Ba2HfGeO6 in Fm-3m | r²SCAN | average volume per atom 13.1 Å^3/atom
LiTlRe2O8 in P-3 | r2SCAN+rVV10 | average volume per atom 15.7 Å^3/atom
Lu7Y2Pd6Cu in P4/mmm | r²SCAN | average volume per atom 21.7 Å^3/atom
KSnCl3 in R3c | r²SCAN | average volume per atom 33.5 Å^3/atom
Sm2Au2Cd in P4/mbm | r²SCAN | average volume per atom 24.4 Å^3/atom
Cs2CuScCl6 in Fm-3m | r2SCAN+rVV10 | average volume per atom 25.7 Å^3/atom
ThGeTe in I4/mmm | r2SCAN+D4 | average volume per atom 27.2 Å^3/atom
ThSbTe2 in Amm2 | rev-vdW-DF2 | average volume per atom 31.1 Å^3/atom
Mg2NiSn in F-43m | r2SCAN+rVV10 | average volume per atom 17.1 Å^3/atom
PtBr2 in Pnnm | rev-vdW-DF2 | average volume per atom 26.7 Å^3/atom
Rb6MoN4 in P63mc | r2SCAN+rVV10 | average volume per atom 23.0 Å^3/atom
half-Heusler TiIrSb in F-43m | r2SCAN+rVV10 | average volume per atom 19.1 Å^3/atom